VAlMgO4 (space group P4122, tetragonal); r2SCAN; bulk modulus 192 GPa
Be2Ti4C5 (space group P-3m1, trigonal); r2SCAN; bulk modulus 251 GPa